Computed values

Crystal & Case & Method & Remark & Average electrostatic potential at the atoms of layer 2 relative to those of layer 1 (layers numbered from the bottom) [mV] & Areal density of electrons transferred upward from layer 1 to layer 2 [×10¹² cm⁻²] & Average electrostatic potential at the atoms of layer 3 relative to those of layer 2 (layers numbered from the bottom) [mV] & Areal density of electrons transferred upward from layer 2 to layer 3 [×10¹² cm⁻²] & Average electrostatic potential at the atoms of layer 4 relative to those of layer 3 (layers numbered from the bottom) [mV] & Areal density of electrons transferred upward from layer 3 to layer 4 [×10¹² cm⁻²] \\
\hline
4-layer MoS$_{2}$ with AbA BaB AcA CaC stacking & stacking order: bottom → top, anions: uppercase & r²SCAN+rVV10 & not checked against measurements & 7.6 & -0.10 & -55.7 & 1.77 & -8.5 & 0.05 \\